Task: estimate the DFT-r2SCAN result for LaYNi$_2$Au in Amm2, No. 38 (m/n superlattice, m = 3, n = 3).
Answer: volume 20.2 Å³ per atom

Task: estimate the HSEsol result for LiNbO3-type zinc metatitanate.
Answer: theoretical band gap 4.55 eV
Experiment gives ZnTiO3 (R-3) a band gap of 3.1 eV.

Q: What does DFT-r2SCAN give for Cd4Ag in I4/m?
A: The density of states within about 0.4 eV of the Fermi level is 0.328 states/eV per atom.

Q: What does DFT-PBEsol give for Cr$_2$FeGa in Immm, No. 71?
A: The formation energy is -0.06 eV per atom.

Task: estimate the DFT-PBEsol result for Zn$_2$VSe$_2$S$_2$ in C2, No. 5 (m/n superlattice, m = 1, n = 1).
Answer: formation energy -0.57 eV per atom

Task: estimate the PBEsol+DMFT result for Gd2MoO2 in I4/mmm.
Answer: largest lasting moment of a d shell in the paramagnet 4.086 μB and largest instantaneous moment of a d shell 4.198 μB

Q: What does MACE-MPA-0 (machine-learned potential) give for Zr3Ti3Sn2 in P-6m2 (1 + 1 superlattice)?
A: The highest zone-centre vibration of the computed cell is 179.2 cm⁻¹.

Task: estimate the MACE-MPA-0+D3(BJ) (machine-learned potential) result for ZrSnSi$_2$O$_8$ in I$\bar{4}$, No. 82 (m/n superlattice, m = 1, n = 1).
Answer: elastic Debye temperature 607.0 K

Task: estimate the AM05 result for Ca$_6$SiGeO$_2$ in P4/mmm, No. 123 (m/n superlattice, m = 1, n = 1).
Answer: volume 20.5 Å³ per atom

Task: estimate the DFT-r2SCAN result for Rb$_2$Pt$_3$S$_4$ in Fmmm, No. 69.
Answer: formation energy -0.86 eV per atom

Task: estimate the MACE-MPA-0 (machine-learned potential) result for Sc2BiSb in P3m1 (2 + 2 superlattice).
Answer: formation energy -0.81 eV per atom

Task: estimate the HSE12s+SOC result for Ir$_4$CoPtNi$_2$ in P$\bar{4}$m2, No. 115 (m/n superlattice, m = 1, n = 1).
Answer: density of states within about 0.4 eV of the Fermi level 0.593 states/eV per atom

Task: estimate the SG4 result for La$_2$AgAuO$_4$ in P$\bar{1}$, No. 2 (m/n superlattice, m = 1, n = 1) (remark: doubtful).
Answer: hole mass (harmonic mean over directions) 0.783 m_e

Task: estimate the DFT-HSE06 result for IrSnS in P2$_1$/c, No. 14.
Answer: density 10.22 g/cm³, mean distance to the nearest neighbour 2.422 Å, lattice constant a 6.223 Å, lattice constant b 6.174 Å, lattice constant c 6.235 Å and β of the conventional cell 111.5 °

Task: estimate the DFT-r2SCAN result for Cr$_3$Mo$_3$Si$_2$ in R$\bar{3}$, No. 148 (m/n superlattice, m = 2, n = 2).
Answer: density of states within about 0.4 eV of the Fermi level 0.592 states/eV per atom

Q: What does DFT-r2SCAN give for NbIr$_3$ in P6$_3$/mmc, No. 194?
A: The density of states within about 0.4 eV of the Fermi level is 0.378 states/eV per atom.

Task: estimate the DFT-HSE06 result for In$_4$Sb in P$\bar{3}$m1, No. 164 (remark: doubtful: it includes the strain energy of another functional's geometry).
Answer: formation energy 0.06 eV per atom

Task: estimate the DFT-PBEsol result for MgZnO2 in P4/mmm (1 + 1 superlattice).
Answer: volume 9.5 Å³ per atom

Q: What does DFT-r2SCAN give for Cr$_4$CoRh in Pmma, No. 51 (m/n superlattice, m = 2, n = 2) (remark: doubtful: the cells may be in different spin or electronic states, so their differences needn't come from the stated change)?
A: The formation energy is 0.33 eV per atom.

Task: estimate the DFT-r2SCAN result for BaMg$_2$AuCd in I4mm, No. 107.
Answer: density 6.037 g/cm³, mean distance to the nearest neighbour 2.980 Å, lattice constant a 4.623 Å, lattice constant c 12.75 Å and mean distance from Cd to its 5 nearest neighbours 2.966 Å

Task: estimate the DFT-HSE06 result for BaAuSn in Pnma, No. 62.
Answer: density of states within about 0.4 eV of the Fermi level 0.514 states/eV per atom

Task: estimate the PET-OMat-S (machine-learned potential) result for Ni2PdPtSi2 in P21/m (2 + 2 superlattice).
Answer: shear modulus (Hill average) 61.33 GPa, Young's modulus (Hill average) 166.5 GPa, Poisson's ratio (Hill average) 0.357, longitudinal speed of sound in a polycrystal 5.198 km/s, transverse speed of sound in a polycrystal 2.449 km/s and elastic Debye temperature 350.3 K

Task: estimate the MACE-MPA-0 (machine-learned potential) result for Li$_2$TiCrSe$_4$ in P2/m, No. 10.
Answer: elastic Debye temperature 301.0 K

Task: estimate the DFT-r2SCAN result for nickelous oxide in P4$_2$/mmc, No. 131.
Answer: density 6.428 g/cm³, mean distance to the nearest neighbour 1.866 Å, lattice constant a 2.789 Å, lattice constant c 4.960 Å and mean distance from Ni to its 4 nearest neighbours 1.866 Å
Measurements on NiO (bunsenite, Fm-3m) find a density of 6.898 g/cm³.

Q: What does BEEF-vdW give for VCrB$_2$ in Amm2, No. 38 (m/n superlattice, m = 1, n = 1)?
A: The density of states within about 0.4 eV of the Fermi level is 0.545 states/eV per atom.

Task: estimate the DFT (LDA) result for HfScGa4 in Pmmm (1 + 1 superlattice).
Answer: density of states within about 0.4 eV of the Fermi level 0.324 states/eV per atom

Task: estimate the optB86b-vdW result for Cr$_6$SnGe in P$\bar{6}$m2, No. 187 (m/n superlattice, m = 1, n = 1).
Answer: density of states within about 0.4 eV of the Fermi level 1.261 states/eV per atom

Task: estimate the DFT-HSE06 result for AgCuCdSnS$_4$ in I$\bar{4}$, No. 82.
Answer: median energy of the optical transitions 5.486 eV

Task: estimate the DFT-PBEsol result for CuRuAl$_2$ in P4/mmm, No. 123 (m/n superlattice, m = 2, n = 2).
Answer: formation energy -0.47 eV per atom

Q: What does SCAN give for Sr$_2$SiGeO$_6$ in Pmma, No. 51 (m/n superlattice, m = 2, n = 2)?
A: The onset of strong absorption (10 per μm) is 6.222 eV, the reflectance at 589 nm is 11.90 %, the refractive index at 589 nm is 2.054, the extinction coefficient at 589 nm is 0.003, the refractive index at 193 nm is 2.184 and the extinction coefficient at 193 nm is 0.175.

Task: estimate the rSCAN result for LiHg$_2$InS$_4$ in I$\bar{4}$, No. 82.
Answer: theoretical band gap 1.29 eV

Task: estimate the PET-OMAD-S (machine-learned potential) result for Zn$_2$SnGeAs$_4$ in I$\bar{4}$, No. 82 (m/n superlattice, m = 1, n = 1).
Answer: Poisson's ratio (Hill average) 0.273, longitudinal speed of sound in a polycrystal 4.390 km/s, transverse speed of sound in a polycrystal 2.454 km/s and elastic Debye temperature 282.9 K